First-principles data

Crystal & Symmetry & System & Theory & Remark & Result \\
\hline
SnGe$_2$ & P3m1 & neutral Sn vacancy (VSn) (site 2 of 2), 24 atoms per supercell & GGA-PBEsol & - & density of states within about 0.4 eV of the Fermi level 0.280 states/eV per atom \\
NaLi$_6$Sc & R-3m & Ga replacing Li (GaLi) (next to 4 Li, 1 Na and 3 Sc), 1 out of 24 & optB86b-vdW & - & density of states within about 0.4 eV of the Fermi level 0.731 states/eV per atom \\
6R-CaSi2 & R-3m & - & vdW-DF-C09 & - & density of states within about 0.4 eV of the Fermi level 0.181 states/eV per atom \\
TiHfCN & I-4m2 & vanadium replacing Ti, 1 out of 8 & r²SCAN+rVV10 & - & density of states within about 0.4 eV of the Fermi level 0.289 states/eV per atom \\
D023 hafnium trialuminide & - & - & r²SCAN+SOC & - & density of states within about 0.4 eV of the Fermi level 0.257 states/eV per atom \\
LaBi2Pb & P4/mmm & - & r²SCAN & - & density of states within about 0.4 eV of the Fermi level 0.580 states/eV per atom; highest zone-centre vibration of the computed cell 99.31 cm⁻¹ \\
HfNbN$_2$ & P-6m2 & O replacing N (ON), 1 out of 18 & GGA-PBEsol & - & density of states within about 0.4 eV of the Fermi level 0.341 states/eV per atom \\
AlAg & R-3m & - & GGA-PBEsol & - & density of states within about 0.4 eV of the Fermi level 0.362 states/eV per atom \\
ordered Ta$_{0.6}$Nb$_{0.4}$C & C2/m & neutral Nb vacancy (VNb), 30 atoms per supercell & rev-vdW-DF2 & - & density of states within about 0.4 eV of the Fermi level 0.281 states/eV per atom \\
KAu4Sn2 & I4/mcm & La substituting for K, 1 in 4 & r²SCAN+rVV10 & - & density of states within about 0.4 eV of the Fermi level 0.341 states/eV per atom \\
ZrTaB4 & P6/mmm & - & LDA & - & density of states within about 0.4 eV of the Fermi level 0.232 states/eV per atom \\
Li3TlTe2Se & P4/mmm & - & GGA-PBE & - & density of states within about 0.4 eV of the Fermi level 0.340 states/eV per atom \\
Hf4Al2CN & P-3m1 & neutral Hf vacancy (next to 3 N), 32-atom cell & GGA-PBEsol & - & density of states within about 0.4 eV of the Fermi level 0.346 states/eV per atom \\
L12 LuPd$_3$ & - & - & GGA-PBE & doubtful & density of states within about 0.4 eV of the Fermi level 0.480 states/eV per atom \\
Ta$_5$V & P2/m & - & GGA-PBE & - & density of states within about 0.4 eV of the Fermi level 1.361 states/eV per atom \\
ScTaC$_2$ & R-3m & - & r²SCAN & - & density of states within about 0.4 eV of the Fermi level 0.137 states/eV per atom \\
NiSi2 & Fm-3m & Bi substituting for Si, 1 in 16 & revTPSS & - & density of states within about 0.4 eV of the Fermi level 0.323 states/eV per atom \\
Ti$_3$CN$_2$ & C2/m & Hf replacing Ti (HfTi) (site 1 of 2), 1 out of 15 & GGA-PBEsol & - & density of states within about 0.4 eV of the Fermi level 0.340 states/eV per atom \\
A15 Nb$_3$Ga & - & - & LDA & - & density of states within about 0.4 eV of the Fermi level 1.248 states/eV per atom \\
TiMo3N4 & P-3m1 & B substituting for N (next to 3 Mo and 3 Ti), under +2% of biaxial strain in the (0001) plane, 6.25% B & LDA & - & density of states within about 0.4 eV of the Fermi level 0.385 states/eV per atom \\
CSi$_5$ & P-6m2 & - & SCAN & - & density of states within about 0.4 eV of the Fermi level 0.100 states/eV per atom \\
CsCl-type FeTi & - & neutral Ti vacancy (VTi), 32 atoms per supercell & GGA-PBE & - & density of states within about 0.4 eV of the Fermi level 0.482 states/eV per atom \\
GaAlNAs & P3m1 & - & r²SCAN & - & density of states within about 0.4 eV of the Fermi level 0.078 states/eV per atom \\
4Hb-tantalum diselenide & - & neutral Ta vacancy (VTa) (site 2 of 2), 36 atoms per supercell & PBE+D3(BJ) & - & density of states within about 0.4 eV of the Fermi level 0.529 states/eV per atom \\